film of W on c-BN(001) by r2SCAN meta-GGA -> interfacial energy 5.13 J/m²
LaNi3 on Si(111) by r2SCAN meta-GGA -> interfacial energy -0.99 J/m²
film of NbZn₃ on AlN(0001) by r2SCAN meta-GGA -> interfacial energy 1.93 J/m²
film of PtSb on ZnO(10-10) by r2SCAN meta-GGA -> interfacial energy 1.10 J/m²
film of Sc on F-terminated diamond(100) by r2SCAN meta-GGA -> interfacial energy -3.01 J/m²
VN on O-terminated diamond(001) by r2SCAN meta-GGA -> interfacial energy -3.88 J/m²
film of TiSb₂ on ZnO(000-1) by r2SCAN meta-GGA -> interfacial energy -2.80 J/m²
film of RhSi on N-terminated diamond(111) by r2SCAN meta-GGA -> interfacial energy 4.66 J/m²
NiB on Ge(001) by r2SCAN meta-GGA -> interfacial energy 0.74 J/m²
film of Tb on InP(100) by r2SCAN meta-GGA -> interfacial energy -3.36 J/m²
film of ScRh on CdSe(0001) by r2SCAN meta-GGA -> interfacial energy -0.24 J/m²
film of Pb on GaSb(100) by r2SCAN meta-GGA -> interfacial energy 0.42 J/m²
film of TiIr₃ on SiGe(100) by r2SCAN meta-GGA -> interfacial energy 0.26 J/m²
film of ScRh₃ on GaP(100) by r2SCAN meta-GGA -> interfacial energy -0.61 J/m²
film of ScZn on InP(100) by r2SCAN meta-GGA -> interfacial energy -0.90 J/m²
film of PdSi on CdS(10-10) by r2SCAN meta-GGA -> interfacial energy 0.86 J/m²
film of RhAs on AlGaN₂(0001) by r2SCAN meta-GGA -> interfacial energy 1.22 J/m²
film of CoSi₂ on InGaAs₂(001) by r2SCAN meta-GGA -> interfacial energy 1.83 J/m²
film of Y₅Ge₃ on CdZnTe₂(001) by r2SCAN meta-GGA -> interfacial energy -0.70 J/m²
film of C₄₉-TiSi₂ on BP(110) by r2SCAN meta-GGA -> interfacial energy 1.73 J/m²
MoIr3 on ZnO(10-10) by r2SCAN meta-GGA -> interfacial energy 2.21 J/m²
Hf2Si on Si(001), with segregated Ca by r2SCAN meta-GGA -> interfacial energy 0.89 J/m²
Ni2Si on Si(111), with segregated Mo by r2SCAN meta-GGA -> interfacial energy 0.49 J/m²
film of Ta₅Si₃ on N-terminated diamond(110) by r2SCAN meta-GGA -> interfacial energy 5.80 J/m²